the reaction NbBr2* → NbBr* + Br* on Si-terminated NbSi2(10-12) by r²SCAN+rVV10//rev-vdW-DF2 (remark: the same calculation in rev-vdW-DF2 missed its lab check; the surface itself rearranges) -> activation barrier from the adsorbed reactant 0.32 eV
gaseous WO, name: tungsten monoxide by B2GP-PLYP-D3(BJ)//ωB97X-D3(BJ) (remark: the singlet is spin-contaminated, so the true gap is probably about twice this; a ground state's spin is unsure) -> electronic energy of the singlet relative to the triplet 0.27 eV
gas-phase dissociation SiH3(OiPr) → SiH3 + OiPr by PBE0-D3(BJ)//ωB97X-D3(BJ) (remark: not checked against measurements) -> bond dissociation energy at 0 K 4.47 eV
CHCCH* → CHCC* + H* on Co/Si-terminated CoSi2(110) by harmonic transition-state theory on optB88-vdW//rev-vdW-DF2 (remark: the same calculation in rev-vdW-DF2 missed its lab check on barriers) -> log10 of the forward rate constant in s⁻¹ (200 °C) 5.5, log10 of the forward rate constant in s⁻¹ (300 °C) 6.9, log10 of the forward rate constant in s⁻¹ (400 °C) 7.9, log10 of the backward rate constant in s⁻¹ (300 °C, per site at unit coverages) 7.3
the reaction Ta(N(CH3)2)3(NH2)* → Ta(N(CH3)2)3* + NH2* on N-terminated ε-TaN(10-11) by harmonic transition-state theory on RPBE//rev-vdW-DF2 (remark: a much lower path may exist) -> log10 of the forward rate constant in s⁻¹ (200 °C) 6.7, log10 of the forward rate constant in s⁻¹ (300 °C) 8.2, log10 of the forward rate constant in s⁻¹ (400 °C) 9.3, log10 of the backward rate constant in s⁻¹ (300 °C, per site at unit coverages) -0.5
h-boron nitride (P63/mmc, #194), antisite N on the B sublattice (N_B), at the measured lattice, charge 0, atom: N with 3 B at 1.44 Å, 3.0 Å from the defect by r²SCAN -> Bader charge of N (ground state) -2.21 e, change in the Bader charge of N (from the perfect crystal) 0.01 e
CH3C(O)2CHC(CH3)O* → acac* + O* on the Ir(111) surface, acac: acetylacetonate by harmonic transition-state theory on RPBE//rev-vdW-DF2 -> log10 of the forward rate constant in s⁻¹ (200 °C) 1.6, log10 of the forward rate constant in s⁻¹ (300 °C) 3.6, log10 of the forward rate constant in s⁻¹ (400 °C) 4.9, log10 of the backward rate constant in s⁻¹ (300 °C, per site at unit coverages) 2.4
gaseous SnOF2, name: difluorooxotin by B2GP-PLYP-D3(BJ)//ωB97X-D3(BJ) (remark: not checked against measurements) -> vertical ionization energy 11.33 eV, adiabatic ionization energy 10.93 eV, vertical electron affinity 1.80 eV, adiabatic electron affinity 2.85 eV, anion vertical detachment energy 4.12 eV
adsorbed acetylacetonato complex AlH2(acac) on Rh(111), acac: acetylacetonate by rev-vdW-DF2 (remark: some starts fell apart, so it may be short-lived) -> zero-point energy change on adsorption -0.08 eV, net Bader charge on the adsorbate 0.44 e, work function change on adsorption (one adsorbate per 1.01 nm²) -0.77 eV, highest harmonic wavenumber of the adsorbate 3036 cm-1
bare monoclinic ZrO2(-111), etch step HF(g) → F (on 1 Zr) + H (on 1 O) (HF splitting its H-F bond, starting over Zr and O), 1.33 nm² cell by r²SCAN+rVV10 (remark: not checked against measurements; no saddle was found; the barrier from the intact adsorbed state is unknown) -> activation barrier (from the start of the path) 0.00 eV
bare RuAl(110), surface Ru atom (bonded to 6 Al and 4 Ru, and to Si and Cl of the adsorbate; 0.2 Å above the adsorbate-free surface's top heavy atom; one of 2 alike) beside reacted SiMeCl3 (split into CH3Si (on Al and Ru) and 3 × Cl (on Al and Ru)), coverage 1.00 per nm² by r²SCAN ΔSCF on r²SCAN+rVV10 geometries (remark: its lab check passed, but had no case like this; its calibration, in a metal, may not carry over; other products may be lower) -> core-level Ru 3d5/2 binding energy (from the Fermi level, calibrated to one measured line) 279.11 eV
corundum (alumina), vacant Al site (Va_Al), charge 0, spin 3/2, about C3 symmetry, nucleus: Al with 6 O at 1.82 to 1.98 Å, 1.93 Å from the atom with the most spin, mean of 3 alike by r²SCAN on HSE06 geometries (remark: the ground state is unsure; the isotropic part lacks core polarization) -> isotropic ²⁷Al hyperfine coupling a -7.17 MHz, axial ²⁷Al hyperfine coupling b (A∥ = a + 2b) 0.41 MHz
zinc blende Si0.5Ge0.5, H interstitial (H_i), an ordered alloy, charge +1, C3v symmetry, local vibrational mode: the highest of 3, an asymmetric Si-H-Ge stretch by RPBE at r²SCAN's lattice (remark: rough, as the stretch pulls hard on its neighbours) -> harmonic wavenumber (64-site cell, one k-point) 1991 cm-1
amorphous InGaZnO4 of low density (5.24 g/cm³), Ga atom (bonded to 4 O; 3.24 Å from the defect) at an O vacancy holding two H (charge 0; as two H on metals; the missing O was bonded to 2 In and 1 Ga; nearest metals Ga at 1.8 Å, In at 2.3 Å, In at 2.4 Å, Ga at 3.2 Å and Ga at 3.4 Å) by r²SCAN (remark: such values missed their lab check; a learned potential made the glass) -> quadrupole coupling C_Q of ⁷¹Ga -15.8 MHz, field-gradient asymmetry η 0.59
gaseous Zr(NHMe)(OMe)3⁻, doublet, anion of: trimethoxo(methylamido)zirconium by ωB97X-D3(BJ) (remark: the ion is at best metastable) -> Zr-N distance 2.106 Å, shortest Zr-O distance (center to ligand) 1.998 Å, longest Zr-O distance (center to ligand) 2.021 Å, smallest N-Zr-O angle 91 degrees, largest N-Zr-O angle 130 degrees, smallest O-Zr-O angle 93 degrees
freestanding (100)-oriented HfO2 thin film 6 cation layers thick, cut from the ferroelectric orthorhombic Pca2_1 phase, polar axis c, with 1 × (O added as a peroxide) on each face per 25 Å² cell by r²SCAN on r²SCAN+rVV10 geometries (remark: not checked against measurements) -> surface energy (mean of both faces, relative to the crystal and free O2 at 0 K) 1.76 J/m², energy relative to the bulk monoclinic (P21/c) phase and free O2 at 0 K 523.4 meV per cation, energy of the crystal that it was cut from relative to the bulk monoclinic (P21/c) phase 61.7 meV per cation, energy change from the bare film (per O added as a peroxide, taking up O2, negative if favorable) 0.087 eV, magnitude of the difference between its faces' vacuum levels 0.00 eV